Relaxed structures from a DFT study of N at the Σ9 (114)[1-10] symmetric tilt grain boundary in fcc Rh

They can include metastable forms and reference structures, such as a clean host or a free molecule. Learned potentials proposed many of the starting structures, and made any amorphous part.

A bicrystal and its third vector (NRh216), relaxed in r2SCAN:
217
Lattice="10.7498 0 0 5.3749 11.4019 0.0026 0 0.0056 24.5669" pbc="T T T"
Rh 3.36 2.848 0.064
Rh 6.047 2.847 0.061
Rh 8.733 2.848 0.064
Rh 11.422 2.847 0.065
Rh 6.047 10.676 0.648
Rh 8.735 10.676 0.65
Rh 14.108 10.676 0.65
Rh 11.422 10.678 0.657
Rh 3.36 6.327 1.088
Rh 6.047 6.327 1.088
Rh 8.733 6.327 1.088
Rh 11.422 6.33 1.089
Rh 2.018 1.373 1.719
Rh 4.704 1.376 1.719
Rh 7.389 1.376 1.719
Rh 10.076 1.373 1.719
Rh 2.015 4.128 2.221
Rh 4.703 4.124 2.229
Rh 7.39 4.124 2.23
Rh 10.077 4.127 2.222
Rh 6.046 8.626 2.243
Rh 8.733 8.625 2.245
Rh 11.421 8.626 2.248
Rh 14.109 8.624 2.245
Rh 6.047 11.061 3.187
Rh 8.743 11.06 3.183
Rh 11.421 11.066 3.2
Rh 14.101 11.06 3.183
Rh 4.703 6.623 3.381
Rh 7.39 6.623 3.381
Rh 10.077 6.625 3.383
Rh 12.767 6.625 3.383
Rh 3.363 2.264 3.839
Rh 6.047 2.266 3.839
Rh 8.731 2.263 3.839
Rh 11.422 2.265 3.836
Rh 4.704 9.168 4.446
Rh 7.389 9.168 4.446
Rh 10.077 9.17 4.454
Rh 12.766 9.17 4.454
Rh 3.362 4.731 4.659
Rh 6.046 4.723 4.653
Rh 8.73 4.731 4.658
Rh 11.421 4.731 4.657
Rh 2.026 0.369 5.307
Rh 4.706 0.368 5.33
Rh 7.388 0.368 5.33
Rh 10.068 0.369 5.307
Rh 6.047 7.223 5.64
Rh 8.727 7.242 5.634
Rh 11.422 7.237 5.638
Rh 14.117 7.242 5.634
Rh 4.71 2.846 6.123
Rh 7.383 2.847 6.123
Rh 2.042 2.859 6.092
Rh 10.052 2.859 6.092
Rh 6.047 9.857 6.631
Rh 8.728 9.872 6.646
Rh 11.421 9.872 6.648
Rh 14.115 9.872 6.646
Rh 4.704 5.325 6.931
Rh 7.389 5.324 6.931
Rh 10.069 5.344 6.916
Rh 12.774 5.344 6.916
Rh 0.673 0.894 7.524
Rh 3.372 0.961 7.593
Rh 6.048 0.96 7.613
Rh 8.723 0.96 7.593
Rh 4.705 7.926 7.835
Rh 7.389 7.927 7.835
Rh 10.075 7.935 7.834
Rh 12.768 7.935 7.833
Rh 11.422 3.529 8.342
Rh 3.374 3.432 8.399
Rh 6.047 3.42 8.411
Rh 8.72 3.432 8.399
Rh 7.4 10.452 8.928
Rh 10.073 10.476 8.919
Rh 12.77 10.476 8.919
Rh 15.443 10.453 8.928
Rh 3.356 6.024 9.071
Rh 6.047 6.017 9.073
Rh 8.736 6.024 9.071
Rh 11.421 6.036 9.071
N 11.422 1.827 9.19
Rh 4.734 1.572 10.038
Rh 7.362 1.571 10.038
Rh 6.047 8.443 10.047
Rh 8.739 8.452 10.05
Rh 11.423 8.47 10.049
Rh 14.106 8.452 10.05
Rh 2.137 1.505 10.328
Rh 9.958 1.505 10.329
Rh 4.7 4.295 10.534
Rh 7.394 4.295 10.534
Rh 10.072 4.317 10.558
Rh 12.772 4.318 10.558
Rh 11.421 10.762 11.221
Rh 6.046 10.674 11.283
Rh 8.751 10.7 11.265
Rh 14.092 10.7 11.265
Rh 3.36 6.391 11.615
Rh 6.046 6.387 11.611
Rh 8.732 6.391 11.614
Rh 11.421 6.401 11.612
Rh 3.365 2.917 12.292
Rh 6.046 2.896 12.252
Rh 8.726 2.916 12.291
Rh 11.421 2.927 12.3
Rh 4.699 8.518 12.378
Rh 7.393 8.518 12.378
Rh 10.082 8.524 12.377
Rh 12.759 8.525 12.377
Rh 4.707 0.749 12.943
Rh 7.384 0.749 12.943
Rh 2.013 0.738 12.972
Rh 10.078 0.738 12.973
Rh 4.708 5.118 13.41
Rh 7.385 5.118 13.409
Rh 10.076 5.114 13.409
Rh 12.766 5.114 13.41
Rh 6.046 10.034 14.029
Rh 8.735 10.038 14.021
Rh 11.421 10.04 14.013
Rh 14.106 10.038 14.021
Rh 8.734 7.296 14.548
Rh 14.11 7.296 14.549
Rh 2.018 2.798 14.571
Rh 4.709 2.8 14.555
Rh 7.384 2.8 14.555
Rh 10.075 2.798 14.57
Rh 6.047 7.302 14.566
Rh 11.422 7.295 14.559
Rh 2.017 0.356 15.508
Rh 4.704 0.357 15.49
Rh 7.389 0.357 15.49
Rh 10.076 0.356 15.508
Rh 3.359 4.798 15.698
Rh 6.047 4.798 15.698
Rh 8.734 4.798 15.698
Rh 11.421 4.801 15.698
Rh 10.08 9.155 16.149
Rh 12.764 9.156 16.149
Rh 4.702 9.156 16.155
Rh 7.392 9.156 16.155
Rh 3.363 2.25 16.759
Rh 6.046 2.249 16.76
Rh 8.73 2.249 16.759
Rh 11.421 2.25 16.761
Rh 4.702 6.694 16.973
Rh 7.39 6.694 16.973
Rh 10.076 6.695 16.975
Rh 12.765 6.695 16.974
Rh 6.046 11.04 17.638
Rh 8.737 11.041 17.635
Rh 11.421 11.043 17.632
Rh 14.104 11.041 17.635
Rh 2.016 4.192 17.947
Rh 4.703 4.191 17.947
Rh 7.39 4.191 17.947
Rh 10.077 4.191 17.947
Rh 6.046 8.57 18.441
Rh 8.735 8.571 18.438
Rh 11.421 8.57 18.439
Rh 14.108 8.571 18.438
Rh 2.016 1.54 18.941
Rh 4.703 1.54 18.943
Rh 7.389 1.54 18.943
Rh 10.076 1.539 18.942
Rh 3.36 6.098 19.244
Rh 6.047 6.097 19.243
Rh 8.734 6.097 19.244
Rh 11.421 6.096 19.244
Rh 7.391 10.445 19.911
Rh 10.078 10.445 19.909
Rh 12.765 10.445 19.909
Rh 15.453 10.445 19.911
Rh 3.359 3.479 20.127
Rh 6.046 3.479 20.128
Rh 8.734 3.479 20.127
Rh 11.421 3.479 20.126
Rh 4.701 7.986 20.722
Rh 7.39 7.986 20.722
Rh 10.077 7.986 20.722
Rh 12.763 7.986 20.722
Rh 0.671 0.936 21.194
Rh 3.358 0.935 21.194
Rh 6.046 0.933 21.196
Rh 8.734 0.935 21.195
Rh 4.702 5.378 21.374
Rh 7.39 5.377 21.374
Rh 10.078 5.378 21.375
Rh 12.764 5.378 21.375
Rh 2.015 2.939 22.329
Rh 4.702 2.939 22.329
Rh 7.39 2.939 22.329
Rh 10.077 2.94 22.329
Rh 6.045 9.841 22.344
Rh 8.734 9.841 22.345
Rh 11.42 9.84 22.344
Rh 14.107 9.841 22.346
Rh 3.358 7.094 22.84
Rh 6.047 7.094 22.839
Rh 8.735 7.094 22.84
Rh 11.422 7.093 22.84
Rh 2.016 0.645 23.487
Rh 4.704 0.644 23.487
Rh 7.389 0.644 23.487
Rh 10.078 0.645 23.487
Rh 4.703 4.997 23.911
Rh 7.39 4.997 23.911
Rh 10.078 4.997 23.912
Rh 12.765 4.997 23.912
Rh 4.703 8.55 24.509
Rh 7.39 8.55 24.509
Rh 10.08 8.551 24.51
Rh 12.764 8.551 24.51

A bicrystal and its third vector (NRh54), relaxed in r2SCAN:
55
Lattice="2.6874 0 0 0 11.4019 -0.0001 -0.0001 -0.0003 24.7782" pbc="T T T"
Rh 0.672 2.871 0.038
Rh 0.672 10.679 0.618
Rh 0.672 6.328 1.096
Rh 2.016 1.383 1.674
Rh 2.016 4.14 2.209
Rh 0.672 8.637 2.237
Rh 0.672 11.069 3.149
Rh 2.016 6.647 3.39
Rh 0.672 2.262 3.802
Rh 2.016 9.189 4.449
Rh 0.672 4.745 4.642
Rh 2.016 0.36 5.281
Rh 0.672 7.282 5.652
Rh 2.016 2.872 6.027
Rh 0.672 9.848 6.668
Rh 2.016 5.376 6.895
Rh 0.672 0.863 7.546
Rh 2.016 7.928 7.903
Rh 0.672 3.492 8.31
Rh 2.016 10.416 9.045
Rh 0.672 5.982 9.087
N 0.672 1.805 9.208
Rh 0.672 8.381 10.163
Rh 2.016 1.421 10.557
Rh 2.016 4.204 10.562
Rh 0.672 10.557 11.496
Rh 0.672 6.253 11.65
Rh 0.672 2.995 12.486
Rh 2.016 8.358 12.553
Rh 2.015 0.731 13.138
Rh 2.016 5.204 13.614
Rh 0.672 10.009 14.168
Rh 2.016 2.809 14.735
Rh 0.672 7.311 14.797
Rh 2.016 0.351 15.688
Rh 0.672 4.798 15.889
Rh 2.016 9.17 16.332
Rh 0.672 2.248 16.932
Rh 2.016 6.699 17.17
Rh 0.672 11.048 17.824
Rh 2.016 4.186 18.138
Rh 0.672 8.576 18.627
Rh 2.016 1.549 19.128
Rh 0.672 6.097 19.434
Rh 2.016 10.45 20.095
Rh 0.672 3.485 20.319
Rh 2.016 7.988 20.905
Rh 0.672 0.941 21.379
Rh 2.016 5.384 21.567
Rh 2.016 2.946 22.521
Rh 0.672 9.843 22.536
Rh 0.672 7.105 23.027
Rh 2.016 0.642 23.667
Rh 2.016 5.012 24.106
Rh 2.016 8.54 24.713
